First-principles data

RPBE at r2SCAN's lattice gives Si on C's site next to a vacancy of C in 4H-SiC [P63mc] (4H polytype, charge -1, C1 symmetry) an interatomic distance d_Si–Si from the defect Si, averaged over 4 adjacent Si atoms of 2.192 Å.